formula & space group & theory & modulus of rigidity (G) [GPa] & modulus of elasticity in tension [GPa] \\
\hline
InAlCm$_2$O$_6$ & P2$_1$/c, #14 & r²SCAN & 81.3 & 213 \\